DFT results

| Compound | Symmetry | Theory | Result |
|---|---|---|---|
| rhombohedral CsLiUP2S8 | No. 167 | r2SCAN+rVV10 shifted to the HSE06 gap | refractive index extrapolated to infinite wavelength 2.15; electronic part of the relative permittivity (εel) 4.61; n(589 nm) 2.23; birefringence Δn at long wavelengths 0.057; birefringence (λ = 589 nm) 0.071; direct optical absorption onset E_onset at 1 μm⁻¹ 2.88 eV |
| orthorhombic PbEr2Se4 | No. 62 | r2SCAN+rVV10 shifted to the HSE06 gap | refractive index extrapolated to infinite wavelength 2.82; electronic part of the relative permittivity (εel) 7.95; n(589 nm) 3.10; birefringence Δn at long wavelengths 0.027; birefringence (λ = 589 nm) 0.023; direct optical absorption onset E_onset at 1 μm⁻¹ 3.04 eV |
| cubic MgCd3O4 | No. 215 | r2SCAN shifted to the HSE06 gap | refractive index extrapolated to infinite wavelength 2.05; electronic part of the relative permittivity (εel) 4.19; n(589 nm) 2.30; direct optical absorption onset E_onset at 1 μm⁻¹ 1.84 eV; calculated E_onset − Eg 0.01 eV; direct optical absorption onset E_onset at 10 μm⁻¹ 2.40 eV |
| C4H12F3FeN2O4S | P-1 | r2SCAN+rVV10 shifted to the HSE06 gap | refractive index extrapolated to infinite wavelength 1.60; electronic part of the relative permittivity (εel) 2.56; n(589 nm) 1.62; birefringence Δn at long wavelengths 0.026; birefringence (λ = 589 nm) 0.033; V-number 45 |
| monoclinic KGaP2S7 | No. 5 | r2SCAN shifted to the HSE06 gap | refractive index extrapolated to infinite wavelength 2.24; electronic part of the relative permittivity (εel) 5.00; n(589 nm) 2.35; birefringence Δn at long wavelengths 0.142; birefringence (λ = 589 nm) 0.184; V-number 14 |
| tetragonal Rb4TeSe | No. 123 | r2SCAN+rVV10 shifted to the HSE06 gap | refractive index extrapolated to infinite wavelength 1.85; electronic part of the relative permittivity (εel) 3.41; n(589 nm) 1.96; birefringence Δn at long wavelengths 0.005; birefringence (λ = 589 nm) 0.007; direct optical absorption onset E_onset at 1 μm⁻¹ 2.96 eV |
| Na2InF5 | Cmcm | r2SCAN shifted to the HSE06 gap | refractive index extrapolated to infinite wavelength 1.35; electronic part of the relative permittivity (εel) 1.82; n(589 nm) 1.36; birefringence Δn at long wavelengths 0.018; birefringence (λ = 589 nm) 0.019; V-number 77 |
| K4CaU3O12 | Im-3m | r2SCAN shifted to the HSE06 gap with spin–orbit coupling | refractive index extrapolated to infinite wavelength 1.95; electronic part of the relative permittivity (εel) 3.80; n(589 nm) 2.00; V-number 23; direct optical absorption onset E_onset at 1 μm⁻¹ 3.62 eV; calculated E_onset − Eg 0.18 eV |
| monoclinic SrMn5Cl12 | No. 12 | r2SCAN+U+rVV10 shifted to the HSE06 gap | refractive index extrapolated to infinite wavelength 1.79; electronic part of the relative permittivity (εel) 3.20; n(589 nm) 1.82; birefringence Δn at long wavelengths 0.044; birefringence (λ = 589 nm) 0.048; V-number 41 |
| rhombohedral Y6PuO12 | No. 148 | r2SCAN shifted to the HSE06 gap | refractive index extrapolated to infinite wavelength 2.00; electronic part of the relative permittivity (εel) 3.99; n(589 nm) 2.05; birefringence Δn at long wavelengths 0.059; birefringence (λ = 589 nm) 0.066; V-number 26 |
| CmHO | F-43m | r2SCAN shifted to the HSE06 gap | refractive index extrapolated to infinite wavelength 2.23; electronic part of the relative permittivity (εel) 4.99; n(589 nm) 2.32; V-number 19; direct optical absorption onset E_onset at 1 μm⁻¹ 4.02 eV; calculated E_onset − Eg 0.40 eV |
| monoclinic Tl2HfSe3 | No. 11 | r2SCAN+rVV10 shifted to the HSE06 gap | refractive index extrapolated to infinite wavelength 3.06; electronic part of the relative permittivity (εel) 9.38; n(589 nm) 3.60; birefringence Δn at long wavelengths 0.108; birefringence (λ = 589 nm) 0.318; direct optical absorption onset E_onset at 1 μm⁻¹ 1.64 eV |